cubic CuNi4Se8 [F-43m] | DFT-r2SCAN | largest site-resolved magnetic moment 0.06 μB | volume magnetization μ0M 0.01 T
tetragonal HfZr4C4 [I4/m] | r2SCAN, from the optical spectrum | intraband plasma energy ħω_p 3.39 eV
orthorhombic Ca2YAu3 [Cmmm] | r2SCAN+rVV10 | formation energy from the elements -0.8 eV/atom
monoclinic Tb5AsSe5 [C2/m] | r2SCAN with the coupling to phonons | linear specific heat coefficient γel (r2SCAN, incl. any SOC correction) 8.91 mJ/(mol K²)